Calculated properties

We ran DFT (PBEsol) on the Ru monomer at an A step (square microfacet) on Au(111) (remark: the same calculation in r2SCAN+rVV10 missed its lab check on barriers; the adatom is metastable, as it's lower once it enters or rearranges the surface) and found that its hopping barrier on the upper terrace is 0.154 eV, its hopping barrier along the step's foot is 0.785 eV, its barrier for descending the step by a hop, from its upper edge is 0.751 eV, its Ehrlich-Schwoebel barrier by a hop (descent saddle less terrace saddle) is 0.468 eV, its barrier for descending the step by exchange, from its upper edge is 0.003 eV and its Ehrlich-Schwoebel barrier by exchange (descent saddle less terrace saddle) is -0.280 eV.
We ran r2SCAN+rVV10 on a single Au adatom at a B step (with a triangular microfacet) of Al(111) (remark: this method missed its lab check on barriers) and found that its hopping barrier on the upper terrace is 0.106 eV, its hopping barrier along the step's foot is 0.626 eV, its barrier for descending the step by a hop, from its upper edge is 0.262 eV, its Ehrlich-Schwoebel barrier by a hop (descent saddle less terrace saddle) is 0.142 eV, its barrier for descending the step by exchange, from its upper edge is 0.075 eV and its Ehrlich-Schwoebel barrier by exchange (descent saddle less terrace saddle) is -0.044 eV.
We ran DFT (PBEsol) on an isolated Hf adatom at a close-packed step edge of W(110) (remark: the same calculation in r2SCAN+rVV10 missed its lab check on barriers) and found that its hopping barrier on the upper terrace is 0.540 eV, its hopping barrier along the step's foot is 0.642 eV, its barrier for descending the step by a hop, from its upper edge is 1.757 eV, its Ehrlich-Schwoebel barrier by a hop (descent saddle less terrace saddle) is 1.605 eV, its barrier for descending the step by exchange, from its upper edge is 1.623 eV and its Ehrlich-Schwoebel barrier by exchange (descent saddle less terrace saddle) is 1.470 eV.
We ran r2SCAN+rVV10 on a single titanium adatom at the B-type step edge, with its triangular microfacet, on cobalt (0001) (remark: this method missed its lab check on barriers; the search for paths was incomplete) and found that its hopping barrier on the upper terrace is 0.118 eV, its hopping barrier along the step's foot is 0.087 eV, its barrier for descending the step by a hop, from its upper edge is 0.372 eV and its Ehrlich-Schwoebel barrier by a hop (descent saddle less terrace saddle) is 0.393 eV.
We ran RPBE on the Zn monomer at an A step (square microfacet) on Ru(0001) (remark: the same calculation in r2SCAN+rVV10 missed its lab check on barriers) and found that its hopping barrier on the upper terrace is 0.069 eV, its hopping barrier along the step's foot is 0.396 eV, its barrier for descending the step by a hop, from its upper edge is 0.096 eV and its Ehrlich-Schwoebel barrier by a hop (descent saddle less terrace saddle) is 0.120 eV.
We ran RPBE on a single Ru adatom at an A step (with a square microfacet) of Mg(0001) (remark: the same calculation in r2SCAN+rVV10 missed its lab check on barriers; the adatom is metastable, as it's lower once it enters or rearranges the surface; it may sink or react before it hops) and found that its hopping barrier on the upper terrace is 0.093 eV, its hopping barrier along the step's foot is 0.759 eV, its barrier for descending the step by exchange, from its upper edge is 0.093 eV and its Ehrlich-Schwoebel barrier by exchange (descent saddle less terrace saddle) is 0.000 eV.
We ran DFT (PBEsol) on an isolated Ni adatom at a close-packed step edge of Rh(100) (remark: the same calculation in r2SCAN+rVV10 missed its lab check on barriers) and found that its hopping barrier on the upper terrace is 0.872 eV, its hopping barrier along the step's foot is 0.707 eV, its barrier for descending the step by a hop, from its upper edge is 1.163 eV, its Ehrlich-Schwoebel barrier by a hop (descent saddle less terrace saddle) is 0.338 eV, its barrier for descending the step by exchange, from its upper edge is 1.139 eV and its Ehrlich-Schwoebel barrier by exchange (descent saddle less terrace saddle) is 0.315 eV.
We ran RPBE on a single Co adatom at a close-packed step of V(110) (remark: the same calculation in r2SCAN+rVV10 missed its lab check on barriers; the adatom is metastable, as it's lower once it enters or rearranges the surface; functionals disagree on its spin) and found that its hopping barrier on the upper terrace is 0.313 eV, its hopping barrier along the step's foot is 0.318 eV, its Ehrlich-Schwoebel barrier by a hop (descent saddle less terrace saddle) is 1.092 eV and its Ehrlich-Schwoebel barrier by exchange (descent saddle less terrace saddle) is 0.150 eV.
We ran r2SCAN+rVV10 on a single molybdenum adatom at the B-type step edge, with its triangular microfacet, on rhenium (0001) (remark: this method missed its lab check on barriers) and found that its hopping barrier on the upper terrace is 0.322 eV, its hopping barrier along the step's foot is 0.302 eV, its barrier for descending the step by a hop, from its upper edge is 1.437 eV, its Ehrlich-Schwoebel barrier by a hop (descent saddle less terrace saddle) is 1.139 eV, its barrier for descending the step by exchange, from its upper edge is 0.946 eV and its Ehrlich-Schwoebel barrier by exchange (descent saddle less terrace saddle) is 0.647 eV.
We ran DFT (PBEsol) on the Au monomer at an A step (square microfacet) on Ir(111) (remark: the same calculation in r2SCAN+rVV10 missed its lab check on barriers) and found that its hopping barrier on the upper terrace is 0.178 eV, its hopping barrier along the step's foot is 0.557 eV, its barrier for descending the step by a hop, from its upper edge is 0.095 eV and its Ehrlich-Schwoebel barrier by a hop (descent saddle less terrace saddle) is -0.206 eV.
When a single Au adatom at a close-packed step of Ta(110) is calculated with DFT (PBEsol) (remark: the same calculation in r2SCAN+rVV10 missed its lab check on barriers), the hopping barrier on the upper terrace is 0.428 eV, the hopping barrier along the step's foot is 0.437 eV, the Ehrlich-Schwoebel barrier by a hop (descent saddle less terrace saddle) is 0.209 eV, the barrier for descending the step by exchange, from its upper edge is 0.916 eV and the Ehrlich-Schwoebel barrier by exchange (descent saddle less terrace saddle) is 0.686 eV.
We ran RPBE on a homoepitaxial Nb adatom at a close-packed step on Nb(110) (remark: the same calculation in r2SCAN+rVV10 missed its lab check on barriers; the slab's magnetism may be an artefact) and found that its hopping barrier on the upper terrace is 0.241 eV, its hopping barrier along the step's foot is 0.357 eV, its barrier for descending the step by a hop, from its upper edge is 1.518 eV, its Ehrlich-Schwoebel barrier by a hop (descent saddle less terrace saddle) is 1.069 eV, its barrier for descending the step by exchange, from its upper edge is 0.302 eV and its Ehrlich-Schwoebel barrier by exchange (descent saddle less terrace saddle) is -0.147 eV.
We ran DFT (PBEsol) on the Sn monomer at an A step (square microfacet) on Pt(111) (remark: the same calculation in r2SCAN+rVV10 missed its lab check on barriers) and found that its hopping barrier on the upper terrace is 0.182 eV, its hopping barrier along the step's foot is 0.487 eV, its barrier for descending the step by a hop, from its upper edge is 0.370 eV, its Ehrlich-Schwoebel barrier by a hop (descent saddle less terrace saddle) is 0.199 eV, its barrier for descending the step by exchange, from its upper edge is 0.634 eV and its Ehrlich-Schwoebel barrier by exchange (descent saddle less terrace saddle) is 0.463 eV.
We ran RPBE on the Bi monomer at an A step (square microfacet) on Pd(111) (remark: the same calculation in r2SCAN+rVV10 missed its lab check on barriers; the slab's magnetism may be an artefact) and found that its hopping barrier on the upper terrace is 0.087 eV, its hopping barrier along the step's foot is 0.371 eV, its barrier for descending the step by a hop, from its upper edge is 0.714 eV, its Ehrlich-Schwoebel barrier by a hop (descent saddle less terrace saddle) is 0.733 eV, its barrier for descending the step by exchange, from its upper edge is 0.216 eV and its Ehrlich-Schwoebel barrier by exchange (descent saddle less terrace saddle) is 0.236 eV.
We ran RPBE on a single Au adatom at a B step (with a triangular microfacet) of Zn(0001) (remark: the same calculation in r2SCAN+rVV10 missed its lab check on barriers; the adatom is metastable, as it's lower once it enters or rearranges the surface) and found that its hopping barrier on the upper terrace is 0.073 eV, its hopping barrier along the step's foot is 0.346 eV, its barrier for descending the step by a hop, from its upper edge is 0.053 eV, its Ehrlich-Schwoebel barrier by a hop (descent saddle less terrace saddle) is -0.195 eV, its barrier for descending the step by exchange, from its upper edge is 0.071 eV and its Ehrlich-Schwoebel barrier by exchange (descent saddle less terrace saddle) is -0.177 eV.
We ran DFT (PBEsol) on a single bismuth adatom at the B-type step edge, with its triangular microfacet, on hafnium (0001) (remark: the same calculation in r2SCAN+rVV10 missed its lab check on barriers) and found that its hopping barrier on the upper terrace is 0.111 eV, its hopping barrier along the step's foot is 0.275 eV, its barrier for descending the step by a hop, from its upper edge is 0.695 eV, its Ehrlich-Schwoebel barrier by a hop (descent saddle less terrace saddle) is 0.663 eV, its barrier for descending the step by exchange, from its upper edge is 0.186 eV and its Ehrlich-Schwoebel barrier by exchange (descent saddle less terrace saddle) is 0.154 eV.